First-principles data

| Crystal | Case | Method | Remark | Total electron impact ionisation cross-section at 10 eV [Å²] | Total electron impact ionisation cross-section at 12 eV [Å²] | Total electron impact ionisation cross-section at 15 eV [Å²] | Total electron impact ionisation cross-section at 20 eV [Å²] | Total electron impact ionisation cross-section at 30 eV [Å²] | Total electron impact ionisation cross-section at 50 eV [Å²] |
|---|---|---|---|---|---|---|---|---|---|
| gaseous ScOF | name: fluorooxoscandium | binary-encounter-Bethe (BEB) theory on Hartree-Fock orbitals with an ωB97M-V threshold | not checked against measurements; Hartree-Fock's electronic state may differ from DFT's | 0.00367 | 0.432 | 1.17 | 2.49 | 4.26 | 5.85 |
| gaseous Ge(OH)(Me-amd) | name: (N,N'-dimethylacetamidinato)(hydroxo)germanium | binary-encounter-Bethe (BEB) theory on Hartree-Fock orbitals with an ωB97M-V threshold | not checked against measurements | 0.599 | 1.36 | 2.89 | 6.51 | 12.4 | 17.4 |
| gaseous RuI2(CO)2 | name: dicarbonyldiiodoruthenium | binary-encounter-Bethe (BEB) theory on Hartree-Fock orbitals with an ωB97M-V threshold | not checked against measurements; Hartree-Fock's electronic state may differ from DFT's | 0.648 | 2.37 | 5.26 | 9.30 | 14.9 | 18.8 |
| gaseous AlMe2(hfac) | name: (hexafluoroacetylacetonato)dimethylaluminium | binary-encounter-Bethe (BEB) theory on Hartree-Fock orbitals with an ωB97M-V threshold | not checked against measurements | 0.0604 | 0.398 | 1.51 | 4.68 | 11.6 | 19.0 |
| gaseous TeCl(NCO) | name: chloro(isocyanato)tellurium | binary-encounter-Bethe (BEB) theory on Hartree-Fock orbitals with an ωB97M-V threshold | not checked against measurements | 0.290 | 0.761 | 1.89 | 4.26 | 7.78 | 10.7 |
| gaseous SiMe3I | name: iodotrimethylsilane | binary-encounter-Bethe (BEB) theory on Hartree-Fock orbitals with an ωB97M-V threshold | not checked against measurements | 0.447 | 1.53 | 3.63 | 7.79 | 13.2 | 16.9 |
| gaseous SiF2(SH) | name: difluoro(sulfanyl)silicon | binary-encounter-Bethe (BEB) theory on Hartree-Fock orbitals with an ωB97M-V threshold | not checked against measurements | 0.0899 | 0.371 | 1.07 | 2.48 | 4.98 | 7.19 |
| gaseous InCl(AsH3) | name: (arsine)chloroindium | binary-encounter-Bethe (BEB) theory on Hartree-Fock orbitals with an ωB97M-V threshold | not checked against measurements | 0.247 | 1.04 | 3.03 | 6.28 | 9.95 | 12.5 |
| gaseous RuO(OH)2 | name: dihydroxooxoruthenium | binary-encounter-Bethe (BEB) theory on Hartree-Fock orbitals with an ωB97M-V threshold | not checked against measurements; Hartree-Fock's electronic state may differ from DFT's; a ground state's spin is unsure | 0.0137 | 0.107 | 0.626 | 2.22 | 5.04 | 7.75 |
| gaseous ZnMe(NSi2H6) | name: (disilylamido)(methyl)zinc | binary-encounter-Bethe (BEB) theory on Hartree-Fock orbitals with an ωB97M-V threshold | not checked against measurements | 0.110 | 0.515 | 2.13 | 5.79 | 10.9 | 14.7 |
| gaseous HfCp2Br2 | name: dibromobis(cyclopentadienyl)hafnium | binary-encounter-Bethe (BEB) theory on Hartree-Fock orbitals with an ωB97M-V threshold | not checked against measurements; Hartree-Fock's electronic state may differ from DFT's | 0.502 | 2.38 | 6.46 | 13.5 | 23.4 | 31.1 |
| gaseous NiF(dmamp) | name: (1-dimethylamino-2-methyl-2-propoxo)fluoronickel | binary-encounter-Bethe (BEB) theory on Hartree-Fock orbitals with an ωB97M-V threshold | not checked against measurements; its ionization threshold is unsure; Hartree-Fock's electronic state may differ from DFT's | 0.124 | 0.436 | 1.52 | 5.34 | 11.9 | 18.5 |
| gaseous BHBr | name: bromohydridoboron | binary-encounter-Bethe (BEB) theory on Hartree-Fock orbitals with an ωB97M-V threshold | not checked against measurements | 0.187 | 0.433 | 1.35 | 2.96 | 4.96 | 6.30 |
| gaseous W(iPr)Cl5 | name: pentachloro(isopropyl)tungsten | binary-encounter-Bethe (BEB) theory on Hartree-Fock orbitals with an ωB97M-V threshold | not checked against measurements; Hartree-Fock's electronic state may differ from DFT's | 0.0371 | 0.364 | 2.58 | 8.78 | 17.6 | 25.0 |
| gaseous GeH3 | name: germyl radical | binary-encounter-Bethe (BEB) theory on Hartree-Fock orbitals with an ωB97M-V threshold | not checked against measurements | 0.213 | 0.517 | 1.31 | 2.61 | 4.21 | 5.05 |
| gaseous HfS2 | name: hafnium disulfide | binary-encounter-Bethe (BEB) theory on Hartree-Fock orbitals with an ωB97M-V threshold | not checked against measurements; Hartree-Fock's electronic state may differ from DFT's | 0.481 | 2.40 | 5.31 | 8.69 | 12.2 | 13.9 |